Simulation summary

Compound & Method & Remark & Volumetric mass density of the gate dielectric [g cm⁻³] & Electronic contribution to the insulator's dielectric constant \\
\hline
Y$_{0.8}$Al$_{0.2}$O$_{1.5}$ on top of 4H-SiC & r2SCAN & a learned potential made the glass & 4.629 & 3.567 \\
Sc$_{0.6}$Ga$_{0.4}$O$_{1.5}$ on top of single-layer WSe$_2$ & r2SCAN & a learned potential made the glass; this method failed its lab check & 4.080 & 3.762 \\
Zn$_{0.7}$Zr$_{0.3}$O$_{1.3}$ on top of Si & r2SCAN & a learned potential made the glass; this method failed its lab check & 5.411 & 4.163 \\
TaO$_{1.82}$N$_{0.45}$ on top of Ga$_2$AsP & r2SCAN & a learned potential made the glass; this method failed its lab check & 7.367 & 4.704 \\
amorphous Ho2O3 on monolayer WSe2 & r2SCAN & a learned potential made the glass; this method failed its lab check & 8.359 & 3.783 \\
amorphous Hf0.7Ta0.3O2.15 on Si3Ge & r2SCAN & a learned potential made the glass; this method failed its lab check & 8.324 & 4.123 \\
B$_{0.5}$Si$_{0.5}$O$_{1.07}$N$_{0.46}$ on top of Ge & r2SCAN & a learned potential made the glass; this method failed its lab check & 2.163 & 2.497 \\
amorphous Zr0.8La0.2O1.63N0.18 on GaN & r2SCAN & a learned potential made the glass & 5.471 & 4.767 \\
La$_{0.8}$Sc$_{0.2}$O$_{1.09}$N$_{0.27}$ on top of GaN & r2SCAN & a learned potential made the glass & 5.633 & 4.678 \\
amorphous La0.9Hf0.1O1.13N0.28 on 4H-SiC & r2SCAN & a learned potential made the glass & 6.199 & 4.654 \\
MgO on top of single-layer MoTe$_2$ & r2SCAN & a learned potential made the glass; this method failed its lab check & 2.906 & 2.899 \\
Hf$_{0.7}$La$_{0.3}$O$_{1.59}$N$_{0.18}$ on top of 4H-SiC & r2SCAN & a learned potential made the glass & 8.121 & 4.335 \\
amorphous Hf0.5Sr0.5O1.09N0.27 on 4H-SiC & r2SCAN & a learned potential made the glass & 6.482 & 3.843 \\
Hf$_{0.7}$Y$_{0.3}$O$_{1.35}$N$_{0.34}$ on top of GaN & r2SCAN & a learned potential made the glass & 7.996 & 4.501 \\
amorphous Ga0.8Al0.2O1.09N0.27 on 4H-SiC & r2SCAN & a learned potential made the glass & 4.627 & 3.642 \\
amorphous Al0.5Y0.5O1.09N0.27 on 4H-SiC & r2SCAN & a learned potential made the glass & 4.065 & 3.612 \\
Hf$_{0.8}$Y$_{0.2}$O$_{1.16}$N$_{0.5}$ on top of single-layer WS$_2$ & r2SCAN & a learned potential made the glass; this method failed its lab check & 8.678 & 4.968 \\
Mg$_x$Zn$_{1-x}$O (x = 0.9) on top of 4H-SiC & r2SCAN & a learned potential made the glass & 3.259 & 3.014 \\
Y$_{0.6}$Hf$_{0.4}$O$_{1.7}$ on top of Ge & r2SCAN & a learned potential made the glass; this method failed its lab check & 6.639 & 3.904 \\
La$_{0.6}$Si$_{0.4}$O$_{1.46}$N$_{0.16}$ on top of 4H-SiC & r2SCAN & a learned potential made the glass & 4.955 & 3.575 \\
amorphous SrZrO3 on GaN & r2SCAN & a learned potential made the glass & 4.592 & 3.536 \\
Ta$_{0.7}$La$_{0.3}$O$_{2.2}$ on top of single-layer MoSe$_2$ & r2SCAN & a learned potential made the glass; this method failed its lab check & 7.265 & 4.108 \\
Ta$_{0.8}$Sc$_{0.2}$O$_{1.67}$N$_{0.42}$ on top of Si & r2SCAN & a learned potential made the glass; this method failed its lab check & 7.063 & 4.801 \\
ZrO$_2$ on top of Ge & r2SCAN & a learned potential made the glass; this method failed its lab check & 5.262 & 4.525 \\
amorphous Mg0.6Si0.4O1.02N0.25 on 4H-SiC & r2SCAN & a learned potential made the glass & 2.769 & 2.806 \\
Mg$_2$Ta$_2$O$_7$ on top of 4H-SiC & r2SCAN & a learned potential made the glass & 5.993 & 3.487 \\
amorphous Ta0.9Zr0.1O2.45 on 4H-SiC & r2SCAN & a learned potential made the glass & 6.536 & 3.876 \\
Be$_{0.7}$Hf$_{0.3}$O$_{1.3}$ on top of GaN & r2SCAN & a learned potential made the glass & 5.580 & 3.294 \\
B$_{0.8}$P$_{0.2}$O$_{1.7}$ on top of single-layer WS$_2$ & r2SCAN & a learned potential made the glass; this method failed its lab check & 1.736 & 1.972 \\
Hf$_{0.7}$Al$_{0.3}$O$_{1.85}$ on top of GaN & r2SCAN & a learned potential made the glass & 7.587 & 3.760 \\
DyInO$_3$ on top of Si & r2SCAN & a learned potential made the glass; this method failed its lab check & 7.558 & 4.059 \\
Zr$_{0.9}$Y$_{0.1}$O$_{1.95}$ on top of Si & r2SCAN & a learned potential made the glass; this method failed its lab check & 5.237 & 4.391 \\